We ran r2SCAN on AlZnNiSc in F-43m, cubic (remark: metallic, and in good metals electrons carry most of the heat) and found that its bulk modulus divided by modulus of rigidity is 2.25, its longitudinal acoustic velocity is 5.86 km s⁻¹, its transverse sound velocity is 3.10 km s⁻¹, its Debye velocity is 3.46 km s⁻¹, its θD is 421 K and its κL,min is 1.1 W/mK. When Ga4AgLa5 in P4/mmm, tetragonal is calculated with r2SCAN (remark: metallic, and in good metals electrons carry most of the heat), the bulk modulus divided by modulus of rigidity is 2.13, the longitudinal acoustic velocity is 3.67 km s⁻¹, the transverse sound velocity is 1.98 km s⁻¹, the Debye velocity is 2.21 km s⁻¹, the θD is 219 K and the κL,min is 0.47 W/mK. We ran r²SCAN+U on K2V3O8 in P4bm and found that its bulk modulus divided by modulus of rigidity is 2.18, its longitudinal acoustic velocity is 4.84 km s⁻¹, its transverse sound velocity is 2.58 km s⁻¹, its Debye velocity is 2.88 km s⁻¹, its θD is 341 K and its κL,min is 0.88 W/mK. We ran r²SCAN+rVV10 on cubic CdCsCl3 and found that its bulk modulus divided by modulus of rigidity is 2.08, its longitudinal acoustic velocity is 3.92 km s⁻¹, its transverse sound velocity is 2.12 km s⁻¹, its Debye velocity is 2.37 km s⁻¹, its θD is 231 K and its κL,min is 0.49 W/mK. When MoScMg2O6 in P1, triclinic is calculated with r²SCAN+U, the bulk modulus divided by modulus of rigidity is 2.00, the longitudinal acoustic velocity is 8.05 km s⁻¹, the transverse sound velocity is 4.41 km s⁻¹, the Debye velocity is 4.91 km s⁻¹, the θD is 660 K and the κL,min is 1.9 W/mK. When NiBaAs in P2_13, cubic is calculated with r2SCAN (remark: metallic, and in good metals electrons carry most of the heat), the bulk modulus divided by modulus of rigidity is 2.40, the longitudinal acoustic velocity is 4.03 km s⁻¹, the transverse sound velocity is 2.09 km s⁻¹, the Debye velocity is 2.33 km s⁻¹, the θD is 243 K and the κL,min is 0.56 W/mK. We ran r2SCAN on GaMnTiC in P-3m1, trigonal (remark: metallic, and in good metals electrons carry most of the heat) and found that its bulk modulus divided by modulus of rigidity is 1.32, its longitudinal acoustic velocity is 7.03 km s⁻¹, its transverse sound velocity is 4.31 km s⁻¹, its Debye velocity is 4.76 km s⁻¹, its θD is 610 K and its κL,min is 1.6 W/mK. We ran r²SCAN+rVV10 on BaAg2ZrS4 in I222 and found that its bulk modulus divided by modulus of rigidity is 3.09, its longitudinal acoustic velocity is 3.55 km s⁻¹, its transverse sound velocity is 1.69 km s⁻¹, its Debye velocity is 1.90 km s⁻¹, its θD is 194 K and its κL,min is 0.45 W/mK. When SnAgPdCa in F-43m, cubic is calculated with r2SCAN (remark: metallic, and in good metals electrons carry most of the heat), the bulk modulus divided by modulus of rigidity is 3.90, the longitudinal acoustic velocity is 3.70 km s⁻¹, the transverse sound velocity is 1.62 km s⁻¹, the Debye velocity is 1.82 km s⁻¹, the θD is 200 K and the κL,min is 0.52 W/mK. We ran r2SCAN on CoTa3N in P-1, triclinic (remark: metallic, and in good metals electrons carry most of the heat) and found that its bulk modulus divided by modulus of rigidity is 2.32, its longitudinal acoustic velocity is 5.19 km s⁻¹, its transverse sound velocity is 2.72 km s⁻¹, its Debye velocity is 3.04 km s⁻¹, its θD is 379 K and its κL,min is 1.0 W/mK. We ran r2SCAN on Cs2SiF6 in Fm-3m, cubic and found that its bulk modulus divided by modulus of rigidity is 2.78, its longitudinal acoustic velocity is 2.76 km s⁻¹, its transverse sound velocity is 1.36 km s⁻¹, its Debye velocity is 1.53 km s⁻¹, its θD is 169 K and its κL,min is 0.42 W/mK. When Ba4OBr6 in P6_3mc, hexagonal is calculated with r²SCAN+rVV10, the bulk modulus divided by modulus of rigidity is 2.50, the longitudinal acoustic velocity is 3.16 km s⁻¹, the transverse sound velocity is 1.61 km s⁻¹, the Debye velocity is 1.81 km s⁻¹, the θD is 168 K and the κL,min is 0.35 W/mK. We ran r²SCAN+U+rVV10 on TiFrCl3 in C2/m, monoclinic and found that its bulk modulus divided by modulus of rigidity is 2.04, its longitudinal acoustic velocity is 2.74 km s⁻¹, its transverse sound velocity is 1.50 km s⁻¹, its Debye velocity is 1.67 km s⁻¹, its θD is 162 K and its κL,min is 0.34 W/mK. We ran r²SCAN+rVV10 on Ti4HfTe10 in P-3m1, trigonal (remark: metallic, and in good metals electrons carry most of the heat) and found that its bulk modulus divided by modulus of rigidity is 1.47, its longitudinal acoustic velocity is 2.98 km s⁻¹, its transverse sound velocity is 1.78 km s⁻¹, its Debye velocity is 1.97 km s⁻¹, its θD is 193 K and its κL,min is 0.40 W/mK. We ran r²SCAN+rVV10 on stannite HgCu2SiTe4 and found that its bulk modulus divided by modulus of rigidity is 2.39, its longitudinal acoustic velocity is 3.69 km s⁻¹, its transverse sound velocity is 1.91 km s⁻¹, its Debye velocity is 2.14 km s⁻¹, its θD is 211 K and its κL,min is 0.46 W/mK. When WTaMg2O6 in R3, rhombohedral is calculated with r²SCAN+U, the bulk modulus divided by modulus of rigidity is 2.10, the longitudinal acoustic velocity is 6.32 km s⁻¹, the transverse sound velocity is 3.41 km s⁻¹, the Debye velocity is 3.81 km s⁻¹, the θD is 508 K and the κL,min is 1.5 W/mK. When Pd3Cu5Au3 in Cm is calculated with r2SCAN (remark: metallic, and in good metals electrons carry most of the heat), the bulk modulus divided by modulus of rigidity is 3.89, the longitudinal acoustic velocity is 4.12 km s⁻¹, the transverse sound velocity is 1.80 km s⁻¹, the Debye velocity is 2.03 km s⁻¹, the θD is 250 K and the κL,min is 0.73 W/mK. We ran r²SCAN+rVV10 on HgAg2GeSe2S2 in Fmm2, orthorhombic and found that its bulk modulus divided by modulus of rigidity is 4.50, its longitudinal acoustic velocity is 3.54 km s⁻¹, its transverse sound velocity is 1.47 km s⁻¹, its Debye velocity is 1.66 km s⁻¹, its θD is 170 K and its κL,min is 0.43 W/mK. We ran r²SCAN+U on V2SrO4 in Pmmn, orthorhombic and found that its bulk modulus divided by modulus of rigidity is 2.18, its longitudinal acoustic velocity is 6.61 km s⁻¹, its transverse sound velocity is 3.52 km s⁻¹, its Debye velocity is 3.94 km s⁻¹, its θD is 500 K and its κL,min is 1.4 W/mK. When skutterudite Sn3Co2Se3 is calculated with r2SCAN, the bulk modulus divided by modulus of rigidity is 1.48, the longitudinal acoustic velocity is 4.93 km s⁻¹, the transverse sound velocity is 2.94 km s⁻¹, the Debye velocity is 3.25 km s⁻¹, the θD is 352 K and the κL,min is 0.80 W/mK. When BiSnInCa in Pmmm, orthorhombic is calculated with r²SCAN+rVV10 (remark: metallic, and in good metals electrons carry most of the heat), the bulk modulus divided by modulus of rigidity is 3.58, the longitudinal acoustic velocity is 2.95 km s⁻¹, the transverse sound velocity is 1.33 km s⁻¹, the Debye velocity is 1.50 km s⁻¹, the θD is 148 K and the κL,min is 0.34 W/mK. When alpha-RuP4 in P21/c is calculated with r2SCAN, the bulk modulus divided by modulus of rigidity is 1.37, the longitudinal acoustic velocity is 8.03 km s⁻¹, the transverse sound velocity is 4.88 km s⁻¹, the Debye velocity is 5.39 km s⁻¹, the θD is 644 K and the κL,min is 1.6 W/mK. When Sb2Se3 in C2/m, monoclinic is calculated with r²SCAN+rVV10, the bulk modulus divided by modulus of rigidity is 1.55, the longitudinal acoustic velocity is 3.02 km s⁻¹, the transverse sound velocity is 1.78 km s⁻¹, the Debye velocity is 1.97 km s⁻¹, the θD is 194 K and the κL,min is 0.40 W/mK. In the lab, Sb2Se3 (phase not stated) shows a Debye temperature of 240 K (80 K). We ran r2SCAN on Ag9Ge2O8I in C2/m, monoclinic and found that its bulk modulus divided by modulus of rigidity is 6.77, its longitudinal acoustic velocity is 3.58 km s⁻¹, its transverse sound velocity is 1.26 km s⁻¹, its Debye velocity is 1.43 km s⁻¹, its θD is 167 K and its κL,min is 0.52 W/mK. When Sc3IrAl3Si2 in P-62m is calculated with r2SCAN (remark: metallic, and in good metals electrons carry most of the heat), the bulk modulus divided by modulus of rigidity is 1.35, the longitudinal acoustic velocity is 6.90 km s⁻¹, the transverse sound velocity is 4.21 km s⁻¹, the Debye velocity is 4.65 km s⁻¹, the θD is 537 K and the κL,min is 1.3 W/mK. We ran r2SCAN on In3Ti2Zr3 in P6_3/mcm, hexagonal (remark: metallic, and in good metals electrons carry most of the heat) and found that its bulk modulus divided by modulus of rigidity is 1.85, its longitudinal acoustic velocity is 5.09 km s⁻¹, its transverse sound velocity is 2.85 km s⁻¹, its Debye velocity is 3.18 km s⁻¹, its θD is 341 K and its κL,min is 0.78 W/mK. We ran r2SCAN on RbSi in I41/acd and found that its bulk modulus divided by modulus of rigidity is 1.71, its longitudinal acoustic velocity is 3.29 km s⁻¹, its transverse sound velocity is 1.89 km s⁻¹, its Debye velocity is 2.10 km s⁻¹, its θD is 193 K and its κL,min is 0.38 W/mK. When Heusler Co2MnSb in Fm-3m is calculated with r2SCAN (remark: metallic, and in good metals electrons carry most of the heat), the bulk modulus divided by modulus of rigidity is 2.03, the longitudinal acoustic velocity is 5.73 km s⁻¹, the transverse sound velocity is 3.12 km s⁻¹, the Debye velocity is 3.48 km s⁻¹, the θD is 437 K and the κL,min is 1.2 W/mK. When LiIO3 in P63 is calculated with r2SCAN, the bulk modulus divided by modulus of rigidity is 1.52, the longitudinal acoustic velocity is 3.88 km s⁻¹, the transverse sound velocity is 2.30 km s⁻¹, the Debye velocity is 2.54 km s⁻¹, the θD is 319 K and the κL,min is 0.84 W/mK. In the lab, it shows a longitudinal speed of sound of 3.864 km/s (hexagonal, 298 K, Hill average of measured adiabatic single-crystal elastic constants), a transverse speed of sound of 2.205 km/s (hexagonal, 293 K, Hill average from single-crystal elastic constants, ultrasonic pulse) and a Debye temperature of 311.2 K (hexagonal, 298 K, from elastic constants, Hill average of single-crystal elastic constants). We ran r2SCAN on ScB2C in Pbam (remark: metallic, and in good metals electrons carry most of the heat) and found that its bulk modulus divided by modulus of rigidity is 1.23, its longitudinal acoustic velocity is 10.9 km s⁻¹, its transverse sound velocity is 6.83 km s⁻¹, its Debye velocity is 7.52 km s⁻¹, its θD is 1065 K and its κL,min is 3.1 W/mK. We ran r²SCAN+U on InCr2F6 in C2 and found that its bulk modulus divided by modulus of rigidity is 2.83, its longitudinal acoustic velocity is 3.61 km s⁻¹, its transverse sound velocity is 1.77 km s⁻¹, its Debye velocity is 1.99 km s⁻¹, its θD is 232 K and its κL,min is 0.61 W/mK. We ran r2SCAN on La2Ir3Al9 in Cmcm (remark: metallic, and in good metals electrons carry most of the heat) and found that its bulk modulus divided by modulus of rigidity is 1.59, its longitudinal acoustic velocity is 5.66 km s⁻¹, its transverse sound velocity is 3.31 km s⁻¹, its Debye velocity is 3.67 km s⁻¹, its θD is 422 K and its κL,min is 1.0 W/mK.